Ga2BiAlO6 (space group Cm) by r²SCAN -> average electron effective mass 0.85 m₀
LiBiO3 (space group R-3c), at 2.5 GPa by GGA-PBEsol -> average electron effective mass 0.55 m₀
Cs4CdAsP (space group R3m) by r²SCAN -> average electron effective mass 0.30 m₀
rhombohedral ZnSiN₂ (space group R3̄m) by PBE+D3(BJ) -> average electron effective mass 0.43 m₀
orthorhombic HfZr₂TiO₈ (space group C222), (001)-plane biaxial strain: -2% by GGA-PBE -> average electron effective mass 0.81 m₀
hexagonal TiSiO₄ (space group P6₃mc) by r2SCAN+rVV10 -> average electron effective mass 2.92 m₀
tetragonal HfWO₅ (space group I4mm), at 3 GPa by GGA-PBE -> average electron effective mass 0.45 m₀
monoclinic K₂LaAlTe₄ (space group C2/m) by GGA-PBEsol (remark: doubtful) -> average electron effective mass 0.44 m₀
Sc2In2AlN5 (space group R3m), -2.25% uniaxial strain along [0001], other dimensions held by LAK -> average electron effective mass 0.53 m₀
ZrGe2O6 (space group C222) by r²SCAN -> average electron effective mass 0.76 m₀
Cd2SnGeO6 (space group R3), +0.8% biaxial strain in the (0001) plane by GGA-PBE -> average electron effective mass 0.16 m₀
monoclinic Na₂CO₃, (001)-plane biaxial strain: -1.5% by PBEsol+D3(BJ) -> average electron effective mass 0.62 m₀
Ba2BiTaO6 (space group Fm-3m), on the lattice of Pb2BiTaO6 by r²SCAN -> average electron effective mass 0.87 m₀
ZrSi3O8 (space group Fmm2), -1% uniaxial strain along [001] by GGA-PBE -> average electron effective mass 0.71 m₀
tetragonal Ba₂HfPbO₆ (space group P4/mmm) by GGA-PBEsol -> average electron effective mass 0.18 m₀
NbVO5 (space group Cm), -2.4% biaxial strain in the (001) plane by RPBE -> average electron effective mass 1.73 m₀